Computed values

compound & space group & system & theory & remark & ΔE$_{f}$ [eV] \\
\hline
Ge3SSeTe & P3m1 & neutral V_Te defect, 24-atom supercell, elemental reference states & PBEsol & - & 1.92 \\
fcc Pt & - & neutral interstitial N atom (N$_{i}$), 27-atom cell, from the pure elements & MACE-MPA-0 (machine-learned potential) & - & 2.27 \\
trigonal ZnMgO$_{2}$ & P3m1 & neutral missing O atom (v$_{O}$) (site 5 of 6), 36-atom cell, from the pure elements & SevenNet-0 (machine-learned potential) & - & 6.05 \\
SnSi2O6 & C2/c & neutral Sn vacancy, 36-atom cell, from the pure elements & PBEsol+D3 & doubtful: it includes the strain energy of another functional's geometry & 11.64 \\
trigonal CoTiSi & P31m & neutral missing Ti atom (v$_{Ti}$), 27-atom cell, from the pure elements & PBE & - & 3.09 \\
trigonal Nb$_{2}$TaHf$_{3}$N$_{6}$ & P3m1 & neutral missing Hf atom (v$_{Hf}$) (site 3 of 3), 48-atom cell, from the pure elements & PET-OMat-S (machine-learned potential) & - & 2.66 \\
CdZnSi2O6 & R3 & neutral Si vacancy (site 2 of 2), 40-atom cell, from the pure elements & PET-OMat-S (machine-learned potential) & - & 12.66 \\
monoclinic PdPtTe$_{4}$ & P2$_{1}$/c & neutral missing Te atom (v$_{Te}$) (next to 1 Pd, 2 Pt and 1 Te), 24-atom cell, from the pure elements & SevenNet-0 (machine-learned potential) & doubtful: it includes the strain energy of another functional's geometry & 0.65 \\
hexagonal Sc$_{2}$O$_{2}$S & P6$_{3}$/mmc & neutral S self-interstitial (S$_{i}$), 30-atom cell, from the pure elements & LAK & doubtful: it includes the strain energy of another functional's geometry & 4.97 \\
Hf2TiNiSi8 & Pm & neutral Hf interstitial, 24-atom cell, from the pure elements & PET-OMat-S (machine-learned potential) & - & 2.08 \\
trigonal Te & P3$_{1}$21 & neutral Te self-interstitial (Te$_{i}$), 27-atom cell, from the pure elements & PBE+rVV10L & doubtful: it includes the strain energy of another functional's geometry & 2.56 \\
rhombohedral GeSb$_{2}$Te$_{4}$ & R3m & neutral missing Sb atom (v$_{Sb}$) (site 2 of 2), 28-atom cell, from the pure elements & PET-OMat-S (machine-learned potential) & doubtful: it includes the strain energy of another functional's geometry & 0.40 \\
rhombohedral SiGe & R3m & neutral Ge-on-Si antisite (Ge$_{Si}$) (next to 1 Ge and 3 Si), under +0.5% of biaxial strain in the (0001) plane ({111} on the underlying cubic axes), 32-atom cell, Si-rich & rev-vdW-DF2 & doubtful: it includes the strain energy of another functional's geometry & 0.00 \\
orthorhombic W$_{2}$NbTaS$_{8}$ & Imm2 & neutral missing S atom (v$_{S}$) (site 2 of 4), 24-atom cell, from the pure elements & vdW-DF-C09 & doubtful: it includes the strain energy of another functional's geometry & 3.26 \\
trigonal Hf$_{2}$SSe$_{2}$Te & P3m1 & neutral Hf self-interstitial (Hf$_{i}$), under +1.2% of biaxial strain in the (0001) plane (on the ordered crystal's own axes), 24-atom cell, from the pure elements & LDA & doubtful: it includes the strain energy of another functional's geometry & -1.56 \\
tetragonal Al$_{9}$Nb$_{3}$Ti$_{4}$ & P4/mmm & neutral Nb-on-Al antisite (Nb$_{Al}$) (next to 8 Al and 4 Ti), 32-atom cell, from the pure elements & LAK & doubtful: it includes the strain energy of another functional's geometry & -0.86 \\
tetragonal Al$_{4}$CuIr & I422 & neutral missing Ir atom (v$_{Ir}$), 24-atom cell, from the pure elements & PBE & - & 2.66 \\
orthorhombic NbZrHfN$_{3}$ & Imm2 & neutral Nb-on-Hf antisite (Nb$_{Hf}$), 30-atom cell, from the pure elements & r²SCAN+D3(BJ)-ATM & doubtful: it includes the strain energy of another functional's geometry & 1.43 \\
rhombohedral Ge$_{3}$Si$_{5}$ & R3m & neutral missing Ge atom (v$_{Ge}$) (site 1 of 3), 32-atom cell, Ge-rich & rSCAN & doubtful: it includes the strain energy of another functional's geometry & 2.86 \\
hexagonal SnGe$_{3}$ & P6$_{3}$mc & neutral missing Ge atom (v$_{Ge}$) (next to 1 Ge and 3 Sn), 32-atom cell, Sn-rich & PBE & doubtful: it includes the strain energy of another functional's geometry & 0.76 \\
monoclinic AlY$_{3}$Sc$_{2}$N$_{6}$ & P2/m & neutral missing Y atom (v$_{Y}$) (site 1 of 2), 24-atom cell, from the pure elements & revTPSS & doubtful: it includes the strain energy of another functional's geometry & 8.79 \\
monoclinic In$_{3}$Sc$_{4}$N$_{7}$ & Cm & neutral missing N atom (v$_{N}$) (site 7 of 7), 42-atom cell, from the pure elements & SevenNet-0 (machine-learned potential) & - & 2.46 \\
ThAu2Al2 & P4/nmm & neutral Au vacancy (4-fold site), 30-atom cell, from the pure elements & PET-OMat-S (machine-learned potential) & - & 1.93 \\
monoclinic Ag$_{3}$Ir$_{3}$Mo$_{2}$W$_{4}$ & Pm & neutral Ag-on-Ir antisite (Ag$_{Ir}$) (next to 2 Ag, 2 Ir, 4 Mo and 4 W), 24-atom cell, from the pure elements & PET-OMat-S (machine-learned potential) & - & 1.94 \\